Simulation summary

amorphous hydrogenated silicon carbonitride (a-SiCN:H) containing 39 at.% hydrogen (Si36N22C28H54 model), one N2 molecule, bottleneck of one supercell, Si13C10N3 ring, centered 1.78 Å from the nearest atom of the pristine host, shortest guest–host distance 2.28 Å for N···H by rev-vdW-DF2 on r2SCAN+rVV10 geometries (remark: not checked against measurements; the glass is a bond-switching model) -> overall permeation barrier along the optimal minimum-energy path (MEP) through the glass, referenced to the isolated gas species 0.58 eV, ETS − E_min for diffusion (TS: highest point of the easiest path through the glass, min: lowest-energy site) 0.82 eV
CdI2-type hafnium(IV) sulfide, Y_Hf, chemical potentials referenced to the elemental phases by r2SCAN+rVV10 with HSE06 band edges (remark: not checked against measurements) -> energy of defect formation with the Fermi level at the gap centre -0.12 eV, energetically most favorable charge state, Fermi level halfway between VBM and CBM -1 e
hydroxylated bixbyite In2O3(111) slab with 3.4 OH_br per nm² plus 1.1 adsorbed HCl per nm², 1.78 nm² surface cell by rev-vdW-DF2//r2SCAN+rVV10 (remark: a rebuilt layer, which a real surface needn't reach) -> modification-induced vacuum level shift, measured against the potential deep inside the slab 0.66 eV
[SbCl(OH)2] (solvent: water), singlet trigonal-pyramidal species by B3LYP-D4/C-PCM with 12 explicit outer waters -> average Sb–Cl bond length 2.463 Å, mean antimony–oxygen distance for coordinated OH⁻ 1.997 Å, hydrogen-bond number NHB (donor: solute, acceptor: outer waters) 2, nHB accepted from outer-shell waters 3
the gas-phase dissociation GaMeI2⁺ → GaI2⁺ + CH3 by ωB97M-V//ωB97X-D3(BJ) (remark: not checked against measurements) -> E_diss at 0 K 1.40 eV
Si dangling bond (Ge, O, Si back bonds) near the interface in HfO2/SiO2/Si0.75Ge0.25(001) strained to match Si, 0.6 Å into the Si0.75Ge0.25 from interface 1, the upper (001) face of Si0.75Ge0.25 against SiO2, total charge 0, reaction: Si• + H2 → Si-H + H by DFT (r2SCAN) (remark: one path at one site in one model; the released atom ends up bonded, not free; only H's modes are counted; the same calculation in HSE06 missed its lab check) -> ZPE correction to Ea,fwd with ordinary hydrogen (protium) -0.102 eV, ZPE(TS) − ZPE(initial state), D isotope -0.072 eV, ΔE_ZPE,rev (H) -0.156 eV, zero-point energy correction to the reverse barrier for deuterium -0.110 eV, zero-point energy contribution to ΔE of reaction, with hydrogen 0.054 eV, difference in zero-point energy between products and reactants, with deuterium 0.038 eV
bare NiAl (110) substrate, surface Ni atom (bonded to 6 Al and 4 Ni, and to C of the adsorbate; level with the adsorbate-free surface's top heavy atom) beside reacted COS (split into CO (on Ni) and S (on Al and Ni)), areal coverage of 1.08 per square nanometer by PBEsol ΔSCF on r2SCAN+rVV10 geometries (remark: its lab check passed, but had no case like this; other products may be lower) -> Ni 2p3/2 binding energy (referenced to the Fermi level, calibrated to one measured line) 853.70 eV, binding energy offset of the nickel 2p3/2 photoemission peak from the substrate's own peak 0.83 eV
gas-phase reaction BiMe2Br → BiMe2 + Br by PBE0-D3(BJ) -> length of the Bi-Br bond to the dissociating ligand before dissociation 2.612 Å, summed Wiberg-Mayer bond order to the departing ligand 0.84, relaxed force constant of the dissociating bond 157 N/m, Bader fragment charge of the leaving ligand before dissociation -0.52 e, electronic bond dissociation energy without fragment relaxation 306 kJ mol⁻¹
process HCl + Si(OH)(NH2)2(NHSiH3) → SiH3(NH2) + SiCl(OH)(NH2)2 in the aqueous phase, 1 M undissociated species in pure water, implicit solvent only by LC-ωPBE-D3(BJ)/SMD//B3LYP-D4 (remark: checked against only a few measurements) -> Gibbs free energy of reaction at 25 °C -38.7 kJ mol⁻¹
free-standing rock-salt (Fm-3m) MgO(100) slab with 6 cation layers, no adsorbates by r2SCAN+rVV10 (remark: not checked against measurements) -> γ_surf (mean of both faces) 1.28 J m-2, energy relative to the bulk rock salt (Fm-3m) phase 233.9 meV per cation, absolute vacuum-level difference between the two surfaces 0.01 eV
amorphous mixed oxide of indium, gallium and zinc in the atomic proportions 5:1:3, O atom (neighbours Ga at 1.85 Å (which has 4 O), Zn at 1.97 Å (4 O), In at 2.24 Å (6 O), Zn at 2.47 Å (4 O)), melt-quench model no. 2, without defects by LAK ΔSCF on r2SCAN geometries (remark: not checked against measurements; a learned potential made the glass) -> core-electron binding energy shift ΔCEBE of O 1s from the O mean in the defect-free film 0.48 eV
cubic scandium trialuminide (space group Pm-3m), free-standing [110] NW (diameter 1.16 nm), 36-atom Al27Sc9 repeat unit by DFT (r2SCAN) -> N_broken/N_bulk for bonds no longer than 3.47 Å in the ideal cut 22 %, undercoordinated atom fraction (as cut, before relaxation) 67 %
(0001)-oriented α-Al2O3 with its surface hydroxylated to 15.3 bridging OH per nm², Al atom (in C2H5Al; bonded to C, and to 3 O of the surface) of the adsorbed product of the step O-H* + O-AlEt2* → (O)2AlEt* + C2H6 (earlier: AlEt3 monomer binds at O-H and loses Et as C2H6), areal coverage of 0.73 per square nanometer by r2SCAN ΔSCF on r2SCAN+rVV10 geometries (remark: its lab check passed, but had no case like this; the product may have lower forms) -> binding energy offset of the aluminum 2p3/2 photoemission peak from the substrate's own peak -0.22 eV, initial-state term of ΔEB(Al 2p3/2) relative to the substrate line -0.49 eV, core-hole screening contribution to the Al 2p3/2 BE shift relative to the substrate signal 0.27 eV
N DB (two Si backbonds) + H near the Si3N4/Si(001) interface, a-Si3N4 side of interface 1, d = 3.4 Å by DFT (r2SCAN) (remark: one site in one model; a lower structure may be missing; not checked against measurements) -> defect passivation energy with chemical potentials set by H2 molecules (Fermi energy at Si midgap, negative if exothermic) -1.21 eV
F in-diffusion at Si-terminated Mo3Si(110), F coverage 1.5 × 10¹⁴ cm⁻², on-surface → subsurface (to 2.15 Å depth), lowest-energy site for each by r2SCAN+rVV10 on rescaled rev-vdW-DF2 geometries (remark: not checked against measurements; the saddle leads to a state with a displaced host atom) -> overall activation energy (no ZPE) 5.64 eV
gas-phase dissociative ionization e⁻ + HfMeF3 → HfMeF2 + F⁺ + 2 e⁻ by CCSD(T)//ωB97X-D3(BJ) (remark: not checked against measurements) -> 0 K thermochemical threshold energy 24.47 eV